First-principles data

[RPBE ΔSCF on r2SCAN+rVV10 geometries] bare Cu(100), surface Cu atom (bonded to 8 Cu, and to Ti of the adsorbate; level with the adsorbate-free surface's top heavy atom; one of 3 alike) beside the adsorbed product of the step Ti(NMe2)4 → Ti(NMe2)3* + NMe2*, coverage 0.99 per nm² (remark: its lab check passed, but had no case like this; the product may have lower forms): binding energy of the Cu 2p3/2 photoemission line (zero at the Fermi level, calibrated using one measured line) = 932.67 eV, Cu 2p3/2 CLS relative to the substrate component = -0.14 eV